We ran r2SCAN+rVV10 on r2SCAN geometries on cleavage through a sheet of Co on Al sites in the (111) plane of Al in Fm-3m (Γ_Co = 3.63 nm⁻² (1 per 4 primitive 2D cells), cell charge q = 0, cleaved between atomic planes spaced by 2.30 Å) (remark: not checked against measurements) and found that its energy per unit cross-sectional area to cleave into two relaxed surfaces is 2.37 J/m2.